First-principles data

| Crystal | Symmetry | Case | Functional | Remark | Result |
|---|---|---|---|---|---|
| Ti-alloyed polar Pca2₁ ZrO2 with Ti on 6.25% of cation sites | - | (001) film, equibiaxial strain -3%, one SQS realization (Zr30Ti2O64), lowest unconstrained path found for polarization switching in 32 f.u. | r2SCAN+rVV10 | - | volume per cation site (TS) 32.29 Å^3; calculated E_gap (at the transition state) 3.47 eV |
| AuCa | Cmcm, no. 63 | a < c < b | RPBE + Boltzmann transport with electron-phonon scattering | the same calculation in r2SCAN missed its lab check | phonon-limited electrical resistivity along a at 295 K 22.7 uOhm cm; electron-phonon resistivity at 295 K along [010] 17.4 uOhm cm; c-axis phonon-limited resistivity at 295 K 10.2 uOhm cm; 295 K lattice-scattering resistivity ρph (harmonic mean over the three principal axes) 15.0 uOhm cm; electron mean free path at 295 K, ρλ/ρph 9.63 nm |
| gas-phase reaction Al(CH3CH(CH3)O)(N(CH3)2)2 → AlH(N(CH3)2)2 + CH3C(CH3)O | - | - | ωB97M-V//PBE0-D3(BJ) | this method missed its lab check on main-group barriers; the saddle lies below the separated products | ΔH‡ at 298 K for one step 149.8 kJ mol⁻¹ |
| Cu2O(100) with 5.6 bridging OH per nm² (a model of copper's native oxide) | - | tetrakis(dimethylamido)hafnium adsorbed on a full inhibitor layer of aniline (bound by aniline + OH* → C6H6N* + H2O; 4.2 per nm²), 1.43 nm² cell | transition-state theory on HSE06-D3(BJ)//r2SCAN+rVV10 | not checked against measurements; with estimated vibrations | activation energy for molecular desorption from the Arrhenius equation at 250 °C 0.64 eV; log10 of the molecular desorption rate constant in s⁻¹ at 150 °C 11.4; log10 of the molecular desorption rate constant in s⁻¹ at 250 °C 12.9 |
| hydroxylated (101) face of α-cristobalite (SiO2) bearing 4.9 Q³ silanols per nm² | - | etch step (*O)2TiF2 + HF(g) → (*O)TiF3 + *OH (HF breaking the Ti-O back bond; once the site has reacted with 1 HF; Ti in place of the reacting Si atom; the site also has a dative bond to *OH), 1.63 nm² supercell | r2SCAN+rVV10 | not checked against measurements | adsorption energy E_ads before reaction (negative = exothermic) -0.72 eV; product energy relative to the separated reactants -0.49 eV |
| tetragonal germanium oxide | - | Al_{Ge} | DD-RSH-CAM | a lower state may be missing; the host's gap may be too wide; this method missed its lab check | (+/0) level relative to the valence band maximum 0.67 eV; (+/0) level's depth below the conduction band minimum 4.56 eV; (0/-) level relative to the valence band maximum 1.44 eV; (0/-) level's depth below the conduction band minimum 3.80 eV |
| low-density a-InGaZnO4 (ρ = 5.53 g/cm³) | - | O atom (of a hydroxyl; neighbours Zn at 1.94 Å (which has 4 O), Zn at 2.12 Å (4 O), In at 2.32 Å (5 O); H at 0.995 Å; 0.99 Å from the defect) at interstitial H (charge -1; as a hydroxyl; nearest metals Zn at 2.3 Å, Zn at 2.4 Å, Ga at 3.0 Å, In at 3.0 Å and Zn at 3.0 Å) | HSE06 on r2SCAN geometries | such values missed their lab check; a learned potential made the glass; metals trap two of the electrons, and in HSE06 such forms are almost never as stable as charge +1; includes a lasting rearrangement of the glass; the sign means little, as η is near 1 | nuclear quadrupole coupling constant C_Q of ¹⁷O -4.74 MHz; asymmetry ηQ of the quadrupole coupling tensor 0.94 |
| single Ti_Si defect 1.5 Å beneath the Si-terminated IrSi(011) surface | - | b < a < c setting | rev-vdW-DF2 | this method missed its lab check on pure metals; a whole plane shifted sideways, so it may depend on the slab's size; reference state: a whole plane shifted sideways, so it may depend on the slab's size | energy of the impurity at this site relative to the same kind of site 4.5 Å deep (negative means more stable here) 0.09 eV |
| germanium-I | - | N_{Ge}, at the measured lattice, charge 0, spin 1/2, about C3v symmetry, nucleus: Ge with 4 Ge at 2.45 to 2.48 Å, 4.21 Å from the atom with the most spin, mean of 6 alike | PBEsol on HSE06 geometries | probably depends on the cell's size; sensitive to the k-mesh | N↑ − N↓ in the atom's Voronoi cell 0.014 electrons |
| bare Ru(0001) | - | reaction HfCp(OMe)3 → C8H13HfO3* + H* (by C-H scission; HfCp(OMe)3 = (cyclopentadienyl)trimethoxohafnium) at a full inhibitor layer of (dimethylamino)trimethylsilane (bound by SiMe3(NMe2) → SiC5H14N* + ½ H2; 1.9 per nm²), 1.57 nm² cell, gas at 10 Pa | transition-state theory on optB88-vdW//r2SCAN+rVV10 | not checked against measurements; assumes that the H is carried off; the inhibitors move aside, over an unknown barrier; with estimated vibrations | log10 of the net rate per site in s⁻¹ at 150 °C, for this reaction in the absence of competing ones -11.3; log10 of the net rate per site in s⁻¹ at 250 °C, for this reaction in the absence of competing ones -10.3; log10 of the net rate per site in s⁻¹ at 350 °C, for this reaction in the absence of competing ones -9.6 |
| antipolar orthorhombic (Pbca) HfO2 with Sn on 12.5% of the cation sites | - | stress-free, one quasi-random Hf28Sn4O64 cell | LDA | not checked against measurements | energy relative to the polar orthorhombic Pca2_1 phase -16.9 meV per formula unit |
| the gas-phase dissociative electron attachment e⁻ + CF2Cl2 → CF2Cl⁻ + Cl | - | - | B2GP-PLYP-D3(BJ)//ωB97X-D3(BJ) | not checked against measurements | thermodynamic energy threshold E_thr at 0 K 1.38 eV |